DFT results

Task: estimate the RPBE result for Cu diffusion along the coincidence interface of Ru(0001) with N-terminated TiN(111) (matched at 16:13 surface cells, rotated by 13.9°, TiN strained by 0.3% and 0.3%) (remark: the same calculation in r2SCAN missed its lab check; an idealized interface; not relaxed in its magnetic state).
Answer: migration barrier of the pair of substitutional Cu and a vacancy on Ru sites (along [2-1-10]) 2.20 eV and migration barrier of the pair of substitutional Cu and a vacancy on Ru sites (along [01-10]) 2.20 eV